| compound | symmetry | method | computed band gap with spin-orbit coupling [eV] |
|---|---|---|---|
| Sc₁₂Ir₃Br₁₆ | P1̄, #2 | r2SCAN+rVV10 | 0.06 |